DFT results

Within PBEsol, cubic LiNbFeSn (F4̄3m) is found to have a mean electron effective mass of 0.41 electron masses.

delafossite AgScO2 (R-3m) was studied in AK13, where its mean electron effective mass equals 0.67 electron masses.

HgInGaS4 (P2) (2 + 2 superlattice) was studied in PBEsol, where its mean electron effective mass equals 0.17 electron masses.

trigonal SrCaAg₂P₂ (P3̄m1) was studied in HSE06 (remark: doubtful), where its mean electron effective mass equals 0.95 electron masses.

EuLiTeF (P4/nmm) was studied in PBEsol (remark: doubtful), where its mean electron effective mass equals 0.35 electron masses.

K6OS2 (P-3m1) was studied in HSE06, where its mean electron effective mass equals 0.36 electron masses.

rhombohedral Ti₂Ru₃Sb₂ (R3m) was studied in GLLB-SC, where its mean electron effective mass equals 0.79 electron masses.

Within HSE06, trigonal BaSrMg₂P₂H₂ (P3m1) ((1,1) superlattice) is found to have a mean electron effective mass of 0.39 electron masses.

NaCuZrS3 (Cmcm) was studied in r2SCAN (remark: doubtful), where its mean electron effective mass equals 0.68 electron masses.

Within r2SCAN, Cd3MgSe2S2 (R3m) (4 + 4 superlattice) is found to have a mean electron effective mass of 0.16 electron masses.

hexagonal KBaSb (P6₃/mmc) was studied in TPSS, where its mean electron effective mass equals 0.30 electron masses.

rhombohedral RbLaS₂ (R3̄m) was studied in HSE06, where its mean electron effective mass equals 0.58 electron masses.

KAlO2 (P63/mmc) was studied in HLE17, where its mean electron effective mass equals 0.51 electron masses.

tetragonal TiSnS₄ (I4̄) ((1,1) superlattice) was studied in GLLB-SC, where its mean electron effective mass equals 0.69 electron masses.

Within r²SCAN+D3(BJ), trigonal NbSeSH (P3m1) ((3,3) superlattice) is found to have a mean electron effective mass of 0.87 electron masses.

trigonal ordered Al₀.₅Ga₀.₅N (P3m1) ((1,1) superlattice) was studied in AK13, where its mean electron effective mass equals 0.29 electron masses.

monoclinic CsRbH₂Te₂ (P2₁/m) ((2,2) superlattice) was studied in LDA, where its mean electron effective mass equals 0.30 electron masses.

Within r2SCAN, tetragonal LaYAl₂O₆ (P4/mmm) ((2,2) superlattice) is found to have a mean electron effective mass of 0.52 electron masses.

Within r2SCAN, tetragonal Ga₂VPO₈ (P4̄) ((1,1) superlattice) (remark: doubtful) is found to have a mean electron effective mass of 3.15 electron masses.

Within HSE06, cubic LiLuPdSi (F4̄3m) is found to have a mean electron effective mass of 0.35 electron masses.

Within PBEsol, cubic Rb₂ZrBr₆ (Fm3̄m) (remark: doubtful) is found to have a mean electron effective mass of 1.37 electron masses.

Within PBEsol, trigonal CaMgZn₂O₂S₂ (P3m1) ((1,1) superlattice) is found to have a mean electron effective mass of 0.27 electron masses.

orthorhombic MgAlGaSe₄ (P222) ((1,1) superlattice) was studied in PBEsol, where its mean electron effective mass equals 0.19 electron masses.

Within PBEsol, Ag4Si2TeSSe4 (Cm) (1 + 1 superlattice) is found to have a mean electron effective mass of 0.14 electron masses.